Simulation summary

Crystal; Case; Functional; Remark; Result
clean Ru(0001); "surface Ru atom (bonded to 9 Ru, and to W of the adsorbate; 0.1 Å below the adsorbate-free surface's top heavy atom) beside intact adsorbed WF6, adsorbate coverage of 0.99 per nm²"; PBEsol ΔSCF on r2SCAN+rVV10 geometries; its lab check passed, but had no case like this; "Ru 3d5/2 binding energy (referenced to the Fermi level, calibrated to one measured line) 279.55 eV; Ru 3d5/2 chemical shift referenced to the substrate's own Ru 3d5/2 line -0.44 eV"
bare RuAl(110) surface; "surface Ru atom (bonded to H, 6 Al and 4 Ru; 0.1 Å above the adsorbate-free surface's top heavy atom) beside intact adsorbed SiH3(NEt2), adsorbate coverage of 1.00 per nm²"; PBEsol ΔSCF on r2SCAN+rVV10 geometries; "its lab check passed, but had no case like this; its calibration, in a metal, may not carry over; at best metastable, as a reacted form is lower"; Ru 3d5/2 binding energy (referenced to the Fermi level, calibrated to one measured line) 278.67 eV